Calculated properties

tetragonal YSbOS$_{2}$ (space group P4/nmm, No. 129); MACE-MPA-0+D3(BJ) (machine-learned potential); B$_{0}$ 63 GPa